Simulation summary

formula, space group, system, functional, result
LaNi6Ge4, P-6m2, "neutral N interstitial, 33-atom cell", r2SCAN, maximum atomic displacement in the host lattice 0.330 angstrom
La2Rh4CuSn3, P-4m2, -, optB88-vdW, density of states within about 0.4 eV of the Fermi energy 0.616 states/eV per atom